Calculated properties

compound; space group; case; measured; method; remark; theoretical E_g [eV]
ordered Al0.5Ga0.5As; Cm; (010) facet, 11.9 Å film; -; HSE06@PBE; -; 1.97
Sr2PtAgAs2; P-6m2; (11-20) facet, 6.5 Å film; -; DFT (PBEsol); -; 0.00
manganese monoselenide; P63/mmc; -; MnSe (NaCl type, Fm-3m): band gap 2.5 eV; DFT (PBE); not the ground state; 0.00
ordered LiTa0.5Nb0.5O3; R3; -; -; DFT (PBEsol); -; 3.54